First-principles data

a-SiO<sub>2</sub> (4.1 OH/nm²), reaction [CH3O3S]* + Ru(EtCp)2 → EtCp* + [CH3O3S]Ru(EtCp) (Ru(EtCp)2 = bis(ethylcyclopentadienyl)ruthenium) at a full inhibitor layer of methanesulfonic acid (bound by MeSO3H + OH* → CH3SO3* + H2O; 3.4 per nm²), less one molecule per cell,, 1.45 nm² supercell, gas pressure 10 Pa by transition-state theory on rev-vdW-DF2//r²SCAN+rVV10 (remark: not checked against measurements; from a constrained structure, not a true saddle; one patch of a glass that a learned potential made; the constraint may raise the top; the slab has a lower form; with estimated vibrations) -> log10 of the rate constant of the reaction from the adsorbed state in s⁻¹ (250 °C) -25.2